DFT results

Hf5TeS3 (#8) | PET-MAD-S 1.6 (machine-learned potential) | polycrystalline shear modulus in the Voigt-Reuss-Hill approximation 49.75 GPa | VRH Young's modulus 126.7 GPa | ν_H 0.274 | polycrystalline longitudinal sound velocity 3.989 km s⁻¹ | shear sound speed (polycrystalline) 2.226 km s⁻¹ | θ_D from elastic constants 269.5 K